First-principles data

Task: estimate the a calculation of effective masses (r2SCAN on HSE06's structure, without spin-orbit coupling) result for BeGeN2 (space group I-42d).
Answer: hole mass in the lightest direction 0.80 mₑ, hole mass in the heaviest direction 0.95 mₑ, holes' distance to the next band at their edge 0.00 eV, electrons' least distance to the next band, among the states near their edge 0.00 eV and holes' least distance to the next band, among the states near their edge 0.00 eV